First-principles data

| crystal | symmetry | system | theory | remark | result |
|---|---|---|---|---|---|
| isolated neutral Zn–Ag atom pair | - | lowest electronic state found, head-on collision, by centre-of-mass energy | scalar-relativistic PBE0 | not checked against measurements | closest-approach distance at 1000 eV 0.619 Å; closest-approach distance at 3000 eV 0.4483 Å |
| W | Im-3m, #229 | exchange of a solute Cu atom with a neighboring W vacancy, 2.74 Å jump with fractional vector 0.5, 0.5, 0.5 | r²SCAN | not checked against measurements | saddle-point energy relative to the initial state 0.60 eV |